formula & symmetry & functional & remark & ΔH$_{f}$ [eV atom⁻¹] \\
\hline
strontium tin ruthenium oxide Sr2SnRuO6 & I4/m, No. 87 & r²SCAN+rVV10 & doubtful: it includes the strain energy of another functional's geometry & -2.34 \\
Pb$_{3}$TeO$_{6}$ & P2$_{1}$/m & r²SCAN+rVV10 & doubtful: it includes the strain energy of another functional's geometry & -1.25 \\
La$_{2}$AsN & P4/mmm & DFT-PBE & - & -1.08 \\
NiCu & P-6m2 & DFT-PBE & - & 0.03 \\
In2CS & P3m1 & DFT-PBE & - & 0.23 \\
Ta2Re2S5Te3 & Cm & DFT (LDA) & doubtful: it includes the strain energy of another functional's geometry & -0.69 \\
TlGaAl$_{2}$Sb$_{4}$ & P$\bar{4}$m2 & DFT-PBE & - & -0.08 \\
Sr$_{2}$PbSnO$_{6}$ & P4/mmm & vdW-DF-C09 & doubtful: it includes the strain energy of another functional's geometry & -2.07 \\